{"compound": "CsRbY2Cd2N4", "space_group": "P222", "method": "DFT (PBEsol)", "orientationally averaged effective hole mass (harmonic average) [m₀]": 1.108, "highest zone-center phonon frequency of the computed cell [cm^-1]": 541.6}
{"compound": "monoclinic BiSb3Se2TeS3", "space_group": "Cm, No. 8", "method": "PBE+D3(BJ)", "remark": "doubtful: the gap is so narrow that the bands may be inverted", "orientationally averaged effective hole mass (harmonic average) [m₀]": 0.501}
{"compound": "orthorhombic CdPdO2 (cadmium palladium oxide)", "space_group": "Pmna, No. 53", "method": "DFT (PBE)", "remark": "doubtful", "orientationally averaged effective hole mass (harmonic average) [m₀]": 1.185}
{"compound": "orthorhombic Al3P2As", "space_group": "Pmn21, No. 31", "method": "RPBE", "orientationally averaged effective hole mass (harmonic average) [m₀]": 0.409}
{"compound": "Sb4SSe3Te2", "space_group": "Cm", "method": "GLLB-SC", "orientationally averaged effective hole mass (harmonic average) [m₀]": 0.700}
{"compound": "Ga4TeSeS2", "space_group": "Cm", "system": "sheet, 1 layer", "method": "r2SCAN+D3(BJ)", "orientationally averaged effective hole mass (harmonic average) [m₀]": 0.212}
{"compound": "orthorhombic CrOCl", "space_group": "Pmmn, No. 59", "method": "DFT (r2SCAN)", "orientationally averaged effective hole mass (harmonic average) [m₀]": 1.091, "max. atomic spin moment m_s [μ_B]": 2.910}
{"compound": "cubic Rb2CdHgF6 (rubidium cadmium mercury fluoride)", "space_group": "Fm-3m, No. 225", "method": "TPSS", "remark": "doubtful", "orientationally averaged effective hole mass (harmonic average) [m₀]": 0.953}